Simulation summary

Hf6C3N2O (P-1), neutral Hf vacancy (next to 3 C and 3 N), 36-atom cell, from the pure elements
functional: BEEF-vdW
remark: doubtful: it includes the strain energy of another functional's geometry
formation energy E<sub>f</sub>: 4.24 eV